formula & system & theory & remark & initial-state O 1s binding-energy shift (relative to its element's mean in the defect-free film) [eV] & initial-state O 1s binding-energy shift (relative to the same atom without the defect) [eV] \\
\hline
amorphous indium gallium zinc oxide with an atomic ratio of In:Ga:Zn = 2:3:1 & O atom (bonded to 1 In and 2 Ga; 2.78 Å from the defect) at an O vacancy (charge 0; the missing O was bonded to 1 In, 2 Ga and 1 Zn; nearest metals In at 1.6 Å, Ga at 1.7 Å, Ga at 2.3 Å, Zn at 2.8 Å and Ga at 3.4 Å) & DFT-r2SCAN & not checked against measurements; a learned potential made the glass; with the core hole its sign may differ & -0.48 & 0.06 \\